Calculated properties

Calculations on AcTaO4 (space group P21/c, #14) with r2SCAN yield a bulk modulus K of 102 GPa.